Computed values

Task: estimate the r2SCAN + Kubo-Greenwood on PBEsol geometries result for randomly distributed Si_Zr substitutional defects in orthorhombic ZrSi2 (space group Cmcm) (35% of Zr sites, equivalent to 11.8 per 100 total lattice sites, no thermal vibrations, isotropic average) (remark: the lattice partly rebuilt itself on relaxing; not fully relaxed).
Answer: residual resistivity 156 μΩ cm and residual resistivity per defect concentration 13 μΩ cm per % of sites

Task: estimate the PBEsol + Kubo-Greenwood result for randomly distributed Ta_Mo substitutional defects in cubic Mo (space group Im-3m) (25.0 defects per 100 lattice sites, static lattice, directionally averaged) (remark: the extrapolation to zero broadening is over 20% unsure; spin-orbit coupling, which is left out, would probably raise it).
Answer: residual resistivity 6.4 μΩ cm and residual resistivity per defect concentration 0.26 μΩ cm per % of sites

Task: estimate the PBEsol + Kubo-Greenwood result for disorder due to antisite defects in cubic AuAl2 (space group Fm-3m) (long-range order parameter S = 0.00, with 1 fully ordered and 0 fully disordered, static lattice, directionally averaged) (remark: not checked against measurements; the lattice partly rebuilt itself on relaxing; a cell changed shape, which a film might not allow; not fully relaxed).
Answer: residual resistivity 77.1 μΩ cm

Q: What does r2SCAN + Kubo-Greenwood on PBEsol geometries give for randomly distributed Sb_Al substitutional defects in cubic Al (space group Fm-3m) (2.9 defects per 100 lattice sites, static lattice, directionally averaged)?
A: The residual resistivity is 2.8 μΩ cm and the residual resistivity per defect concentration is 0.97 μΩ cm per % of sites.

Task: estimate the PBEsol + Kubo-Greenwood result for randomly placed B atoms on Al sites in NiAl (space group Pm-3m) (6.1 per 100 lattice sites, or 12% of the Al sites, atoms at rest, averaged over directions) (remark: many defects may have changed form on relaxing).
Answer: residual resistivity 35.9 μΩ cm and residual resistivity per defect concentration 5.9 μΩ cm per % of sites